{"compound": "fourfold-coordinated vacancy adjacent to La in HfO2 at Δμ(O) = −2.4 eV", "method": "r2SCAN (Freysoldt)", "remark": "Fermi level 2 eV below the conduction edge", "formation energy [eV]": 4.28}